First-principles data

1. Bi2Te3-type diindium tritelluride (11-20) (space group R-3m, no. 166), 4.3 Å thick layer: PBE avg. NN distance r_NN 2.815 Å, geometric slab thickness excluding atomic radii 3.373 Å, shortest interatomic contact 2.762 Å
2. γ-iron disilicide (111), 12.4 Å thick layer: PBE avg. NN distance r_NN 2.298 Å, geometric slab thickness excluding atomic radii 10.50 Å, shortest interatomic contact 2.283 Å
3. HfTi3 (space group Imm2), (100) surface, 6.0 Å film: PBEsol avg. NN distance r_NN 2.759 Å, geometric slab thickness excluding atomic radii 4.332 Å, shortest interatomic contact 2.735 Å
4. WSiC2 (11-20) (space group P3m1, no. 156), 6.2 Å thick layer: PBE avg. NN distance r_NN 1.891 Å, geometric slab thickness excluding atomic radii 4.940 Å, shortest interatomic contact 1.805 Å